When C4H20FO4P (I41/a, #88) is calculated with r2SCAN+rVV10, the electron density of states mass is 0.54 m_e, the effective density of conduction states at 300 K is 1e+19 per cm³, the distance to the next conduction band is 1.04 eV, the hole density of states mass is 40 m_e, the effective density of valence states at 300 K is 6.5e+21 per cm³ and the distance to the next valence band is 0.00 eV.
When V2CoIrGe2 (vanadium cobalt iridium germanide) (Pm, #6) is calculated with DFT (r2SCAN), the electron density of states mass is 1.0 m_e, the effective density of conduction states at 300 K is 2.6e+19 per cm³, the distance to the next conduction band is 0.00 eV, the hole mass is 1.8 m_e, the hole density of states mass is 3.0 m_e and the effective density of valence states at 300 K is 1.3e+20 per cm³.
When MgMn2S4 (magnesium manganese sulfide) (I41/amd, #141) is calculated with DFT (r2SCAN), the electron density of states mass is 0.92 m_e, the effective density of conduction states at 300 K is 2.2e+19 per cm³, the distance to the next conduction band of its spin is 0.12 eV, the hole mass is 0.97 m_e, the hole density of states mass is 2.1 m_e and the effective density of valence states at 300 K is 7.6e+19 per cm³.
We ran r2SCAN+rVV10 on Cs2LiCaCl5 (cesium lithium calcium chloride) (Cmc21, #36) and found that its electron density of states mass is 1.7 m_e, its effective density of conduction states at 300 K is 5.5e+19 per cm³, its distance to the next conduction band is 0.06 eV, its hole mass is 8.1 m_e, its hole density of states mass is 8.4 m_e and its effective density of valence states at 300 K is 6.1e+20 per cm³.
We ran r2SCAN+rVV10 on Tl5At2F3 (C2/m, #12) and found that its electron density of states mass is 1.4 m_e, its effective density of conduction states at 300 K is 4.2e+19 per cm³, its distance to the next conduction band is 0.28 eV, its hole mass is 0.50 m_e, its hole density of states mass is 0.61 m_e and its effective density of valence states at 300 K is 1.2e+19 per cm³.
We ran r2SCAN+rVV10 on Cs2FeTe2 (Ibam) and found that its electron density of states mass is 9.0 m_e, its effective density of conduction states at 300 K is 6.8e+20 per cm³, its distance to the next conduction band of its spin is 0.00 eV, its hole mass is 30 m_e, its hole density of states mass is 10 m_e and its effective density of valence states at 300 K is 8.3e+20 per cm³.
When BaCmCl5 (C2/c, #15) is calculated with r2SCAN+rVV10, the electron density of states mass is 17 m_e, the effective density of conduction states at 300 K is 1.8e+21 per cm³, the distance to the next conduction band of its spin is 0.00 eV, the distance to the conduction bottom of the other spin is 0.77 eV, the hole mass is 1.6 m_e and the hole density of states mass is 1.1 m_e.
We ran r2SCAN+rVV10 on K2Ag2ThTe4 (potassium silver thorium telluride) (C2/m, #12) and found that its electron density of states mass is 0.72 m_e, its effective density of conduction states at 300 K is 1.5e+19 per cm³, its distance to the next conduction band is 0.98 eV, its hole mass is 0.62 m_e, its hole density of states mass is 1.1 m_e and its effective density of valence states at 300 K is 3e+19 per cm³.